First-principles data

Hf<sub>4</sub>Lu<sub>2</sub>BaS<sub>12</sub> (P-3, trigonal), element: S
functional: r²SCAN+rVV10
formation energy of a surface S vacancy: 4.61 eV

Lu<sub>2</sub>S<sub>3</sub> (lutetium(III) sulfide) (R-3m, rhombohedral), element: S
functional: r²SCAN+D4
formation energy of a surface S vacancy: 4.78 eV

SrLu2Hf4S12 (C2/m), element: S
functional: r²SCAN+rVV10
formation energy of a surface S vacancy: 4.53 eV